DFT results

EAM (force field) run on Al2Cu (I4/mmm, no. 139), under an applied pressure of 3 GPa (remark: without LO-TO splitting) finished: maximum zone-center phonon frequency (no LO-TO splitting) = 329 cm⁻¹
PBEsol run on LiMnVF6 (P4_2nm, no. 102), -1.5% (110) biaxial strain finished: mean density of states in a window of roughly ±0.4 eV centred on E_F = 0.448 states/eV per atom, spin polarization around the Fermi energy = 100 %, maximum spin magnetic moment on a single atom = 4.018 μ_B, E(ε) − E(0) = 2.793 meV per atom, half-trace of the in-plane stress tensor (compression negative) = -2.676 GPa
PW91 run on Li4SrTe2Br2 (P4/mmm, no. 123), cell parameters taken from Li4SrSe2Br2 finished: calculated minimum direct band gap = 2.568 eV
MACE-MPA-0+D3(BJ) (machine-learned potential) run on 1T-SnSe2 (P-3m1, no. 164), -2% (0001) biaxial strain finished: E(ε) − E(0) = 7.963 meV per atom, half-trace of the in-plane stress tensor (compression negative) = -2.575 GPa
PBEsol run on NaAuH2O2 (Pm, no. 6), under an applied pressure of 12 GPa (remark: doubtful: the cell's symmetry or starting geometry may have kept it from a lower structure) finished: mean density of states in a window of roughly ±0.2 eV centred on E_F = 0.089 states/eV per atom
PBE run on Hf9Mn6CoIn14 (Fm-3m, no. 225) finished: maximum spin magnetic moment on a single atom = 0.910 μ_B
PBE run on WNb2CN2 (C2, no. 5) finished: calculated band gap = 0.0 eV
PBE run on Ti4AlSi3 (Pm, no. 6) finished: mean density of states in a window of roughly ±0.2 eV centred on E_F = 0.530 states/eV per atom
MACE-MPA-0 (machine-learned potential) run on Hf3Si3N8 (C2, no. 5) finished: shear modulus (VRH average) = 55.90 GPa, Young's modulus E in the Hill approximation = 150.8 GPa, VRH Poisson's ratio = 0.349, longitudinal sound speed in the polycrystalline material = 5.730 km s⁻¹, speed of sound (shear waves, polycrystal) = 2.757 km s⁻¹, Debye temperature (elastic) = 405.3 K
HSE06 run on Cs2BiAsO4 (C2, no. 5) finished: calculated band gap = 3.4 eV
PBEsol run on Li2TaNbO6 (R3, no. 146), under uniaxial strain of -1% in the [0001] direction finished: m_h* (harmonic average over directions) = 2.232 m₀, E(ε) − E(0) = 0.715 meV per atom, uniaxial stress (+ tensile, − compressive) = -2.118 GPa
PBE run on Mo2HfCN2 (I4/mmm, no. 139) finished: mean density of states in a window of roughly ±0.2 eV centred on E_F = 0.576 states/eV per atom
GLLB-SC run on PbCdS2 (P3m1, no. 156), under an applied pressure of 1.5 GPa (remark: doubtful) finished: m_h* (harmonic average over directions) = 0.824 m₀
LDA run on FeCo2NiB4 (Pm), at 8 GPa finished: magnetization M = 0.0 μB/atom
LDA run on KLaCr2O6 (P4/mmm, no. 123), under an applied pressure of 2 GPa finished: calculated band gap = 0.0 eV
PBEsol run on LaAu2Si2 (I4/mmm, no. 139) finished: mean density of states in a window of roughly ±0.2 eV centred on E_F = 0.271 states/eV per atom